Calculated properties

compound  space group  case  method  remark  result  experiment
zinc-blende ZnSe  F4̄3m  Br-on-Se substitution (Br_{Se})  HSE06 + a hydrogenic model with r²SCAN's band mass  the host's gap may be too narrow; this method missed its lab check  transition level above valence band (+1/0) 2.40 eV; transition level below conduction band (+1/0) 0.02 eV  -
alpha-TeO₂  P4₁2₁2  Si-on-Te substitution (Si_{Te})  r²SCAN with HSE06 band edges  the host's gap may be too narrow; the carriers probably lie mostly on the host's atoms  transition level above valence band (0/-2) 3.18 eV; transition level below conduction band (0/-2) 0.99 eV  -
diamond cubic Si  Fd-3m  vanadium (V, which isn't a vacancy) on Si's site  DD-RSH-CAM  not converged with the cell's size; less sure for a partly filled d or f shell; this method missed its lab check  transition level above valence band (0/-1) 0.51 eV; transition level below conduction band (0/-1) 0.57 eV  -
Hf1 O4 Zr1  Cmmm  Ge-on-Zr substitution (Ge_{Zr})  r²SCAN with HSE06 band edges + a polaron self-interaction correction  the host's gap may be too narrow  transition level above valence band (+1/0) 0.73 eV; transition level below conduction band (+1/0) 4.57 eV  -
2H-WS₂  P6₃/mmc  Er-on-W substitution (Er_{W})  G0W0@r²SCAN + r²SCAN+rVV10 relaxation energies  the carriers may be the host's own; not converged with the cell's size; not checked against measurements; 4f levels left out  transition level above valence band (-1/-2) 0.97 eV  -
β-Si₃N₄  -  Ge-on-Si substitution (Ge_{Si}), net spin 0 μB at charge 0 and 1 μB at charge -1  DFT-HSE06  one charge is never the lowest (negative U)  transition level above valence band (0/-1) 5.64 eV; transition level below conduction band (0/-1) 0.12 eV  -
O interstitial in amorphous In₂O₃  -  at a site where it rests at charge 0 as a peroxide ion, with O bonded to In at 2.17 Å, In at 2.46 Å, In at 2.46 Å, and O bonded to In at 2.12 Å, In at 2.22 Å  DFT-r2SCAN  a learned potential made the glass; not checked against measurements, and a related check on crystals missed; one site in one model; includes a lasting rearrangement of the glass  transition level above valence band (0/-2) 0.72 eV  -
O-site N dopant in amorphous InGaZnO (In/Ga/Zn = 3/1/1)  -  at an O site originally bonded to Zn at 1.91 Å, In at 2.02 Å, In at 2.03 Å  DFT-r2SCAN  a learned potential made the glass; not checked against measurements, and a related check on crystals missed; one site in one model  transition level above valence band (+1/-1) 0.91 eV  -
wurtzite BeO  -  Zn interstitial defect (Znᵢ)  G0W0@r²SCAN + r²SCAN relaxation energies  a lower state may be missing; the host's gap may be too narrow; not converged with the cell's size; not checked against measurements  transition level above valence band (0/-2) 9.31 eV  -
diamond-cubic Ge  Fd-3m  As on Ge's site  HSE06 + a hydrogenic model with r²SCAN's band mass  an unsure finite-size correction; spin-orbit coupling matters here, and is left out; too shallow, from the light mass at Γ; not converged with the cell's size; this method missed its lab check  transition level above valence band (+1/0) 0.76 eV; transition level below conduction band (+1/0) 0.00 eV  Ge (Fd-3m): defect level below the conduction band = 14.17 meV (for As, shallow donor), defect level below the conduction band = 14.2 meV (for As, donor)
wurtzite AlN  -  Cd-on-Al substitution (Cd_{Al})  DD-RSH-CAM  this method missed its lab check  transition level above valence band (+1/0) 0.95 eV; transition level below conduction band (+1/0) 5.45 eV; transition level above valence band (0/-1) 1.59 eV; transition level below conduction band (0/-1) 4.81 eV  -
alpha-Al2O3  R-3c  Hg on Al's site, in its lowest form at each charge  DFT-HSE06  not checked against measurements  transition level above valence band (0/-1) 1.87 eV; pressure coefficient of the transition level's height above the valence band (0/-1) 10 meV/GPa; pressure coefficient of the transition level's depth below the conduction band (0/-1) 42 meV/GPa  -
O interstitial in amorphous Ga₂O₃  -  at a site where it rests at charge 0 as a peroxide ion, with O bonded to Ga at 1.95 Å, Ga at 1.97 Å, and O bonded to Ga at 1.91 Å, Ga at 2.03 Å  DFT-r2SCAN  a learned potential made the glass; not checked against measurements, and a related check on crystals missed; one site in one model  transition level above valence band (0/-2) 0.97 eV  -
hexagonal La2O3  P-3m1  Bi on La's site, in its lowest form at each charge  DFT-HSE06  not checked against measurements  transition level above valence band (+2/0) 1.39 eV; pressure coefficient of the transition level's height above the valence band (+2/0) -15 meV/GPa; pressure coefficient of the transition level's depth below the conduction band (+2/0) 20 meV/GPa  -
Hf1 O2  Pca2₁  vacancy–H complex (V_{O}–Hᵢ), in its lowest form at each charge  DD-r²SCAN  its two charges lie on unlike sites or axes; not checked against measurements  transition level above valence band (-1/-3) 6.01 eV; pressure coefficient of the transition level's height above the valence band (-1/-3) 20 meV/GPa; pressure coefficient of the transition level's depth below the conduction band (-1/-3) -8 meV/GPa  -
Ga1 In1 O4 Zn1  R3m  Ti-on-Zn substitution (Ti_{Zn})  r²SCAN with HSE06 band edges + a polaron self-interaction correction  less sure for a partly filled d or f shell; the host's gap may be too narrow; this method missed its lab check  transition level above valence band (+2/+1) 2.91 eV; transition level below conduction band (+2/+1) 0.11 eV  -
Cu2O  Pn-3m  Sr on Cu's site  r²SCAN with HSE06 band edges + a hydrogenic model with r²SCAN's band mass  spin-orbit coupling matters here, and is left out; this method missed its lab check  transition level above valence band (+1/0) 1.88 eV; transition level below conduction band (+1/0) 0.15 eV  -
Co on Mo's site in free-standing monolayer 2H-MoSe2  -  -  r²SCAN+rVV10 + spin-orbit coupling  such values missed their lab check  transition level above valence band (+2/+1) -0.66 eV; transition level below conduction band (+2/+1) 2.13 eV; transition level relative to the vacuum level (+2/+1) -6.14 eV; transition level above valence band (+1/0) 0.20 eV; transition level below conduction band (+1/0) 1.26 eV; transition level relative to the vacuum level (+1/0) -5.28 eV  -
oxygen interstitial (O_i) in amorphous Ga-Zn oxide with Ga:Zn = 5:1  -  at a site where it rests at charge 0 as a peroxide ion, with O bonded to Ga at 1.90 Å, Ga at 2.23 Å, Zn at 2.36 Å, and O bonded to Ga at 1.96 Å, Ga at 2.08 Å  DFT-r2SCAN  a learned potential made the glass; not checked against measurements, and a related check on crystals missed; one site in one model  transition level above valence band (0/-2) 0.80 eV  -
2H-WSe₂  P6₃/mmc  B-on-Se substitution (B_{Se})  DD-RSH-CAM  -  transition level above valence band (0/-1) 0.27 eV; transition level below conduction band (0/-1) 1.24 eV  -
monoclinic ZrO₂  -  C–H complex (C_{O}–Hᵢ), in its lowest form at each charge  DFT-r2SCAN  its two charges lie on unlike sites or axes; not checked against measurements  transition level above valence band (+1/-1) 2.17 eV; pressure coefficient of the transition level's height above the valence band (+1/-1) 20 meV/GPa; pressure coefficient of the transition level's depth below the conduction band (+1/-1) -20 meV/GPa  -
rhombohedral YOF  R3̄m  As-on-Y substitution (As_{Y})  G0W0@r²SCAN + r²SCAN relaxation energies  the host's gap may be too narrow; not converged with the cell's size; not checked against measurements  transition level above valence band (+2/0) 2.93 eV; transition level above valence band (0/-2) 5.45 eV  -
zircon-type ZrSiO₄  -  Sc-on-Zr substitution (Sc_{Zr})  r²SCAN with HSE06 band edges + a polaron self-interaction correction  less sure for a partly filled d or f shell; a charge may not be stable; the host's gap may be too narrow; this method missed its lab check  transition level above valence band (0/-1) 0.88 eV; transition level below conduction band (0/-1) 5.56 eV  -
zinc-blende SiC  -  As-on-Si substitution (As_{Si})  r²SCAN with HSE06 band edges + a hydrogenic model with r²SCAN's band mass  this method missed its lab check  transition level above valence band (+1/0) 2.19 eV; transition level below conduction band (+1/0) 0.04 eV  SiC (4H, P63mc): defect level below the conduction band = 127 meV (for As, donor, cubic site)
Se adatom on a freestanding InSe monolayer  -  -  DFT-HSE06  the defect holds the carrier little better than the perfect sheet does; the same atoms are lower as another defect; such values missed their lab check  transition level above valence band (+2/+1) -0.59 eV; transition level below conduction band (+2/+1) 2.85 eV; transition level relative to the vacuum level (+2/+1) -7.02 eV  -
an adatom of S on free-standing monolayer 1T-HfS2  -  -  dielectric-dependent range-separated hybrid r²SCAN  one charge is never the lowest in HSE06 (negative U); such values missed their lab check  transition level above valence band (0/-1) 3.06 eV; transition level below conduction band (0/-1) 0.00 eV; transition level relative to the vacuum level (0/-1) -4.44 eV; transition level above valence band (-1/-2) 1.99 eV; transition level below conduction band (-1/-2) 1.07 eV; transition level relative to the vacuum level (-1/-2) -5.51 eV  -
arsenic atom replacing sulfur in a free-standing GaS monolayer  -  -  dielectric-dependent range-separated hybrid r²SCAN  such values missed their lab check  transition level above valence band (+1/0) 0.57 eV; transition level below conduction band (+1/0) 3.73 eV; transition level relative to the vacuum level (+1/0) -6.77 eV; transition level above valence band (0/-1) 1.87 eV; transition level below conduction band (0/-1) 2.42 eV; transition level relative to the vacuum level (0/-1) -5.46 eV  -
an adatom of Bi on free-standing monolayer 1T-PtS2  -  -  r²SCAN+rVV10 + spin-orbit coupling  its spin or shape changed in this method; such values missed their lab check  transition level above valence band (+2/+1) -0.76 eV; transition level below conduction band (+2/+1) 2.78 eV; transition level relative to the vacuum level (+2/+1) -7.36 eV  -
Ge1 Si3  P4̄m2  O-on-Ge substitution (O_{Ge}), an ordered alloy  G0W0@r²SCAN + r²SCAN relaxation energies  not converged with the cell's size; not checked against measurements  transition level above valence band (0/-1) 0.86 eV  -
B-Nb₂O₅  -  P-on-Nb substitution (P_{Nb})  DFT-HSE06  a charge may not be stable; the host's gap is unsure  transition level above valence band (0/-2) 3.90 eV; transition level below conduction band (0/-2) 0.27 eV  -
wurtzite GaN  -  Ta-on-Ga substitution (Ta_{Ga})  DD-RSH-CAM  spin-orbit coupling matters here, and is left out; less sure for a partly filled d or f shell  transition level above valence band (+2/+1) 3.39 eV; transition level below conduction band (+2/+1) 0.25 eV  -
interstitial Ga impurity in hydrogenated silicon carbonitride dielectric (amorphous SiCN:H, [H] = 21 at.%)  -  mean over cells' lowest sites  DFT-r2SCAN  not checked against measurements; the glass is a bond-switching model; the guest binds to a flaw of the glass in some cells  transition level above valence band (+3/+1) 0.24 eV; transition level above valence band (+1/0) 1.56 eV  -